We ran PBEsol on Pt substituting for Pd (10-fold site) in ScPd7P2 (I4/mmm) (1 in 35) and found that its average DOS within approximately ±0.4 eV of the Fermi level is 0.360 states/eV per atom.

When an In dopant on a Pd site (In_Pd) in Ba₈Pd₃Cu (R3̄m) (site fraction 1/6) is calculated with vdW-DF3-opt2, the average DOS within approximately ±0.4 eV of the Fermi level is 0.884 states/eV per atom.

We ran PBEsol on a Sc dopant on a Ta site (Sc_Ta) in TaRhCo₄ (F4̄3m) (site fraction 1/4) and found that its average DOS within approximately ±0.4 eV of the Fermi level is 1.311 states/eV per atom, its spin polarization P close to the Fermi level is -55.69 %, its cell spin magnetic moment is 23.44 Bohr magnetons and its largest single-site spin moment (m_max) is 1.463 Bohr magnetons.

When a neutral Pd-on-Al antisite defect (Pd_Al) in Ta₂PdAl₃ (P6₃/mmc) (36-atom supercell) is calculated with r2SCAN, the average DOS within approximately ±0.4 eV of the Fermi level is 0.470 states/eV per atom.

We ran r2SCAN+rVV10 on a Ni dopant on a Pt site (Ni_Pt) in L12-ordered CoPt₃ (site fraction 1/24) and found that its average DOS within approximately ±0.4 eV of the Fermi level is 0.775 states/eV per atom, its spin polarization P close to the Fermi level is -23.16 % and its largest single-site spin moment (m_max) is 2.263 Bohr magnetons.

We ran r2SCAN+rVV10+SOC on La substituting for Ca in CaRh3Sn2 (P6mm) (1 in 6) and found that its average DOS within approximately ±0.4 eV of the Fermi level is 0.460 states/eV per atom.

We ran r2SCAN on the neutral Ge self-interstitial (Geᵢ) in Mn₄GeS₈ (R3̄m) (26-atom supercell) and found that its average DOS within approximately ±0.4 eV of the Fermi level is 0.323 states/eV per atom, its spin polarization P close to the Fermi level is 88.64 %, its cell spin magnetic moment is 30.04 Bohr magnetons and its largest single-site spin moment (m_max) is 4.144 Bohr magnetons.

We ran HISS on a Bi dopant on a Mo site (Bi_Mo) (site 2 of 2) in ZrMo₂ReS₈ (Pmm2) (site fraction 1/4) and found that its average DOS within approximately ±0.4 eV of the Fermi level is 0.212 states/eV per atom.

We ran HSE06 on a neutral Cu vacancy (next to 6 Cu and 8 Zr) in Zr4RhCu3 (R-3m) (32-atom cell) and found that its average DOS within approximately ±0.4 eV of the Fermi level is 0.665 states/eV per atom.

When a neutral Co-on-Ru antisite defect (Co_Ru) (site 2 of 2) in Ru₃Rh₂CoAl₆ (Immm) (24-atom supercell) is calculated with r2SCAN, the average DOS within approximately ±0.4 eV of the Fermi level is 0.311 states/eV per atom.

We ran rVV10 on V₃S₄ (P6₃/m) and found that its average DOS within approximately ±0.4 eV of the Fermi level is 0.591 states/eV per atom.

We ran r2SCAN on Sc₁₂FeRu₁₇Sn₆ (P3̄1m) and found that its average DOS within approximately ±0.4 eV of the Fermi level is 0.633 states/eV per atom, its spin polarization P close to the Fermi level is -2.44 % and its largest single-site spin moment (m_max) is 2.835 Bohr magnetons.